DFT results

LAK on r²SCAN geometries predicts that an O atom (bonded to 1 In and 2 Ga at 1.81 to 2.14 Å) in amorphous InGaZnO4 of low density (5.24 g/cm³) (defect-free, quenched sample 2) (remark: such values missed their lab check; a learned potential made the glass) has a quadrupole coupling C_Q of ¹⁷O of 4.78 MHz.